DFT results

one Na adatom on free-standing monolayer 1T-PtSe2 with one Pt vacancy by rev-vdW-DF2 on r2SCAN+rVV10 geometries (remark: the same calculation in r2SCAN+rVV10 missed its lab check) -> saddle-point energy for permeation relative to the free atom -1.33 eV, energy at the through-sheet saddle point with respect to an adatom on the defect-free sheet 0.16 eV
SrTiO3 perovskite with 1 Sr on Ti sites and 1 oxygen vacancy per 8 f.u., minimum-energy configuration among those examined, symmetry P1, at zero applied stress by HSE06 on r2SCAN+rVV10 geometries (remark: not checked against measurements) -> calculated E_gap 3.80 eV
amorphous indium gallium zinc oxide with an atomic ratio of In:Ga:Zn = 1:3:2, O atom (neighbours Ga at 1.88 Å (which has 4 O), Zn at 1.95 Å (4 O), Zn at 2.13 Å (5 O), Zn at 2.25 Å (5 O); 2.31 Å from the defect) at interstitial H (charge 0; as H on metal; nearest metals Zn at 1.7 Å, Ga at 2.8 Å, Ga at 2.8 Å, Zn at 3.0 Å and Zn at 3.1 Å) by HSE06 on r2SCAN geometries (remark: a learned potential made the glass; the structure isn't a minimum in HSE06; this form is never the stable one in HSE06) -> isotropic ¹⁷O hyperfine constant a_iso -53.0 MHz, ¹⁷O hyperfine tensor eigenvalue closest to zero -27.0 MHz, oxygen-17 principal hyperfine parameter A of intermediate magnitude -27.0 MHz, ¹⁷O hyperfine principal value (largest in magnitude) -106 MHz
gas-phase protolysis Ni(tmeda)Cl2 + HCOOH → Ni(tmeda)(HCOO)Cl + HCl, tmeda: tetramethylethylenediamine by ωB97M-V//ωB97X-D3(BJ) (remark: this method missed its lab check on activation energies; the saddle lies below the separated products) -> H(TS) − H(separated reactants) at 298 K on the triplet (S = 1) surface 4.3 kJ/mol
gaseous GeMe3(acac)⁺, doublet, in loosely held pieces, cation of: (acetylacetonato)trimethylgermane by ωB97X-D3(BJ) -> vibrational zero-point energy 6.019 eV
pair of neutral Pd and Xe atoms in vacuum, different orbitals for different spins, lowest state found by scalar-relativistic r2SCAN -> excess of α over β electrons at an interatomic distance of 1 Å 0.00, excess of α over β electrons at an interatomic distance of 1.1 Å 0.00, excess of α over β electrons at an interatomic distance of 1.2 Å 0.00, excess of α over β electrons at an interatomic distance of 1.3 Å 0.00, excess of α over β electrons at an interatomic distance of 1.4 Å 0.00, excess of α over β electrons at an interatomic distance of 1.5 Å 0.00
product complex for SiCl3(CH2CH2CH3) + Si(O)(OSiH3)3 → SiCl3(CH2CHCH3) + Si(OH)(OSiH3)3 in the gas phase, doublet; second reactant: a molecular model of a non-bridging oxygen, which is an Si-O radical; surface modeled: silica by ωB97X-D3(BJ) -> S_rel (298 K, 1 bar, separated reactants as zero) -193.6 J/(mol K), Hirshfeld charge of the first reactant fragment 0.27 e, net spin population on the first reactant fragment 1.00
surface reaction CH3CHCH2_ads → CH3CCH2_ads + H_ads on single-crystal Mo(110) by harmonic transition-state theory on RPBE//rev-vdW-DF2 -> log10 of the forward rate constant in s⁻¹ at 200 °C 8.8, log10 of the forward rate constant in s⁻¹ at 300 °C 9.6, log10 of the forward rate constant in s⁻¹ at 400 °C 10.2, base-10 logarithm of the per-site reverse rate constant in s⁻¹ at 300 °C and unit coverages 5.0, log10 of the reactive sticking coefficient at 300 °C -1.7